Calculated properties

rev-vdW-DF2 predicts that the band of the in-plane vibration of H bonded to three Mo (mixed with the up-and-down vibration of H bonded to three Mo; the higher in wavenumber of 2 such; one mode per cell) at the reacting site after the step H2O → OH* + H* (H2O dissociates at a bond to H) on Mo(110) bearing 0.5 ML O at threefold hollow sites in a (2×1) arrangement (1.1 nm² supercell) (remark: such values missed their lab check in r2SCAN+rVV10; the product may have lower forms) has a harmonic vibrational wavenumber ν̃ of 849 cm-1.
r²SCAN predicts that a Ga atom (bonded to 4 O; 3.15 Å from the defect) at interstitial H (charge -1; as a hydroxyl; nearest metals Ga at 2.4 Å, Ga at 2.6 Å, Ga at 2.8 Å, Ga at 2.8 Å and Ga at 2.9 Å) in am-Ga2O3 (remark: such values missed their lab check; a learned potential made the glass; metals trap two of the electrons) has a C_Q(⁷¹Ga) of 28.6 MHz and an asymmetry parameter η of the electric field gradient tensor of 0.27.
HSE06 predicts that Sc on Hf's site in monoclinic HfO2 [P21/c] (charge +1, spin 1, about C1 symmetry, nucleus: O with 2 Hf at 2.04 to 2.07 Å and 1 Sc at 2.16 Å, 2.56 Å from the atom with the most spin) (remark: a lower, rearranged state exists) has a ¹⁷O HFC principal value Aii (lowest in magnitude) of 0.03 MHz, an intermediate-magnitude principal value of the ¹⁷O hyperfine tensor of 0.48 MHz, an oxygen-17 hyperfine interaction tensor eigenvalue farthest from zero of -22.0 MHz and a core spin-polarisation contribution to A_iso(¹⁷O) of 6.34 MHz.
HSE06 predicts that the Rh_{i} defect in 4H-silicon carbide (4H polytype, charge +2, spin 1/2, about Cs symmetry, nucleus: Si with 4 C at 1.85 to 1.94 Å, 2.65 Å from the atom with the most spin) has a spin density integrated over the atom's Voronoi cell of 0.006 electrons, a net s-electron spin within the atom's projector augmented-wave sphere of 0.002 electrons and a l = 1 component of the spin population in the atom's PAW sphere of 0.003 electrons.
B2GP-PLYP-D3(BJ)//ωB97X-D3(BJ) predicts that gaseous La(OEt)3 (name: triethoxolanthanum) (remark: not checked against measurements) has a first vertical ionization energy of 9.11 eV, an adiabatic IP of 8.15 eV, a vertical first electron affinity of 0.36 eV, an adiabatic electron affinity (EA_a) of 0.46 eV and a first VDE of the corresponding monoanion of 0.58 eV.
RPBE//rev-vdW-DF2 predicts that the reaction SiH4* → SiH3* + H* on Ir(111) precovered with 1.9 acac per nm² (1.61 nm² cell, acac: acetylacetonate) (remark: an adsorbed state may be short-lived; it may split as it lands; the path may rise further; only an estimate, as no saddle converged; the reactant is unbound in this method, so this means little) has an Ea from the adsorbed reactant of 0.29 eV.
r2SCAN+rVV10 gives anatase TiO2 co-doped with 1 Sc on Ti and 1 Cl on O sites per 16 formula units (most stable of the arrangements considered, mechanically free, symmetry Pm) (remark: not checked against measurements) a mean distance between titanium and its coordinating neighbours of 1.944 Å, an effective CN of Ti atoms of 5.7, a mean distance between scandium and its coordinating neighbours of 2.069 Å and an effective CN of Sc atoms of 5.9.
rev-vdW-DF2 gives the band of the Si-O stretch of OH bonded to Hf and Si (one mode per cell) at the reacting site before the step O-HfCl2(OH)* + H2O → O-HfCl(OH)2* + HCl (earlier: HfCl4 binds at O-H and loses Cl as HCl, then H2O replaces the grafted group's Cl with OH, releasing HCl) on α-cristobalite SiO2(101) with a single-silanol density of 4.9 nm⁻² (1.6 nm² supercell) a mean bond length ⟨r⟩ of the stretching bonds of 1.689 Å.
ωB97M-V/C-PCM//B3LYP-D4 gives the aqueous oxidation of the Ge-Ge bond of GeH3-GeH3 (a cluster model of germanium) by peracetic acid with HF (concerted oxidation pathway, 3 extra explicit waters, 1 mol L⁻¹ pre-associated etchant) (remark: this method missed its lab check; probably too high, as this functional overestimates saddles with a long O-O bond) a Gibbs energy barrier ΔG‡ from separated reactants, Ge-Ge and O-O rupture with 2 Ge-O bonds formed and H transfer, 25 °C of 171.4 kJ/mol.
LAK ΔSCF on r2SCAN geometries gives a Zn atom (neighbours O at 2.08, 2.08, 2.09, 2.09, 2.13 and 2.47 Å; nearest metal In at 2.99 Å) in amorphous In-Ga-Zn oxide (In:Ga:Zn = 3:2:1) (defect-free, quenched sample 5) (remark: not checked against measurements; a learned potential made the glass) a Zn 2p core-level binding energy shift relative to the Zn average in the defect-free film of -0.01 eV.
harmonic transition-state theory on r2SCAN+rVV10//rev-vdW-DF2 gives the reaction Hf(CpH)* → Hf* + CpH* on Hf/N-terminated HfN(100) (remark: the same calculation in rev-vdW-DF2 missed its lab check on barriers; DFT didn't follow the whole path) a decadic logarithm of the forward rate coefficient in s⁻¹ at 200 °C of -13.4, a decadic logarithm of the forward rate coefficient in s⁻¹ at 300 °C of -9.0, a decadic logarithm of the forward rate coefficient in s⁻¹ at 400 °C of -5.9 and a log₁₀(k_−1/s⁻¹), reverse step, per site with θ = 1 for each reacting adsorbate, T = 300 °C of -1.4.
ωB97M-V//PBE0-D3(BJ) gives the gas-phase reaction MoF4 + NH3 → MoF3(NH2) + HF (remark: not checked against measurements) a Gibbs free energy of reaction at 500 K and 1 bar of 33 kJ/mol and a Gibbs free energy of reaction at 700 K and 1 bar of 30 kJ/mol.
r²SCAN predicts that Si on Al's site next to a vacancy of Al in wurtzite AlN [P63mc] (charge 0, C1 symmetry) has a length of the shortest Si–N bond at the defect center of 1.687 Å and a net μ_spin of 2 μB.
PBEsol on HSE06 geometries predicts that the (Ge_{Ga} + Li_{Ga}) complex in α-gallium nitride (charge +1, spin 1, about C1 symmetry, nucleus: Li with 4 N at 1.92 to 2.33 Å, part of the defect, 2.33 Å from the atom with the most spin) has an isotropic hyperfine constant a(⁷Li) of -4.44 MHz, an anisotropic ⁷Li hyperfine constant b (A∥ = a + 2b) of -0.84 MHz, a ⁷Li quadrupolar coupling constant CQ of 0.25 MHz and a spin density integrated over the atom's Voronoi cell of 0.041 electrons.
RPBE predicts that substitutional O (O_Pt) in the off-centre configuration in platinum dialuminide [Fm-3m] (remark: not checked against measurements; a lower pair with a displaced host atom isn't counted) has a formation energy above that of the most favorable O site, at the Pt-rich extreme where the formation energy of a native defect falls to zero of 0.43 eV.
rev-vdW-DF2 predicts that the band of the antisymmetric N-H stretch of hydrogen-bonded NH2 bonded to Si (2 modes per cell) at the reacting site before the step N-H* + SiMe3(NMe2) → N-SiMe3* + HNMe2 on β-Si3N4(10-10) with surface densities of 4.5 nm⁻² for NH2 and 4.5 nm⁻² for NH (1.3 nm² supercell) (remark: not checked against measurements) has a surface-normal component of the infrared intensity per cell of 0.1 km/mol.
HSE06 on r2SCAN geometries predicts that an O atom (bonded to 4 Zn; to 5 Zn without the defect; 2.81 Å from the defect) at an O vacancy (charge 0; the missing O was bonded to 1 Ga and 3 Zn; nearest metals Zn at 1.6 Å, Zn at 1.7 Å, Ga at 1.8 Å, Zn at 2.3 Å and Zn at 3.5 Å) in non-crystalline Ga-Zn oxide of metal composition Ga:Zn = 1:2 (remark: such values missed their lab check; a learned potential made the glass) has a C_Q(¹⁷O) of 3.45 MHz.
r2SCAN ΔSCF on r2SCAN+rVV10 geometries predicts that an F atom (bonded to 3 Ti of the surface; one of 2 alike) of reacted hexafluoroacetylacetone (enol) (split into C5HF4O2 (on Ti), 2 × F (on Ti) and H (on Ti)) on clean (0001) surface of titanium (adsorbed at a surface density of 0.84 × 10¹⁴ per cm²) (remark: its lab check passed, but had no case like this; other products may be lower) has a BE(F 1s) relative to the Fermi edge with single-line experimental calibration of 685.85 eV.
HSE06 on r2SCAN geometries gives Si migration by the interstitial mechanism in TaN [P-62m] (remark: not checked against measurements; a lower path may be missing; a hybrid on so coarse a k-mesh is unreliable in a metal) a migration barrier Em (∥ [001]) of 3.56 eV.
BEEF-vdW on rescaled rev-vdW-DF2 geometries gives substitutional Pd at the Ni site 0.1 Å below the Ni/Si-terminated NiSi(010) surface (c > a > b cell setting) (remark: the same calculation in rev-vdW-DF2 missed its lab check on pure metals) an energy to replace one nickel atom with palladium, using solid palladium and ferromagnetic solid nickel as reservoirs of -0.31 eV and an E_seg (vs. equivalent site 5.0 Å deep, negative when this site is preferred) of -0.65 eV.
r²SCAN gives an isolated 3.11 nm thick (110) slab of copper dialuminide [I4/mcm] (29-atomic-layer slab with two Al-terminated surfaces, each cleaved 1.35 Å above the underlying Al layer, top side carrying an ordered F adlayer of 4.9 × 10¹⁴ atoms/cm²) (remark: not checked against measurements) an E_ads per F atom (vs. ½ F2, negative = exothermic, ZPE excluded) of -4.85 eV.
RPBE//r2SCAN+rVV10 gives the etch step *YF3 + *O + HF(g) + HF(g) → *YF3-F + *O-H + HF(g) (HF splitting its H-F bond over YF3 and O, with a second HF as the proton's relay) on bixbyite Y2O3(111) with a fluorinated surface holding 9.3 F per nm² (1.94 nm² supercell) (remark: not checked against measurements; the surface has many forms, and lower ones may exist) a forward barrier from the adsorbed state of 1.23 eV, a transition-state energy relative to the separated reactants of 0.41 eV and an activation energy of the reverse reaction starting from the adsorbed products of 0.34 eV.
r²SCAN gives an O atom (bonded to 1 In and 2 Ga at 1.78 to 2.05 Å) in non-crystalline In-Ga oxide of metal composition In:Ga = 1:2 (melt-quench model no. 7, without defects) (remark: such values missed their lab check; a learned potential made the glass) a C_Q(¹⁷O) of 4.80 MHz and an asymmetry parameter η of the electric field gradient tensor of 0.62.
B2GP-PLYP-D3(BJ)//ωB97X-D3(BJ) gives gaseous AsH2(NiPr2) (name: (diisopropylamino)arsine) (remark: not checked against measurements; the ion is at best metastable) an adiabatic IP of 7.30 eV, an adiabatic electron affinity (EA_a) of -0.63 eV and a first VDE of the corresponding monoanion of 1.20 eV.